With optB88-vdW//r2SCAN+rVV10, we obtain for the reaction [C4H12NSi]* + Mo(C6H6)2 → [C4H12NSi]Mo(C6H6)* + C6H6 at a full inhibitor layer of bis(dimethylamino)dimethylsilane (bound by SiMe2(NMe2)2 + H* → SiC4H12N* + C2H7N; 1.8 per nm²) on a-Al$_2$O$_3$ with a surface OH coverage of 7.2 per nm² (A = 1.11 nm² per cell) (remark: not checked against measurements; a structure isn't fully relaxed; one patch of a glass that a learned potential made; the slab has a lower form) a ΔE$_{rxn}$ (separated reactants → separated products) of 1.57 eV.